{"compound": "MoSeTe", "space_group": "P-3m1", "method": "LDA", "electron effective mass m* [m_0]": 0.59}
{"compound": "Cs2PbGeCl6", "space_group": "Fm-3m", "method": "r²SCAN", "electron effective mass m* [m_0]": 0.22}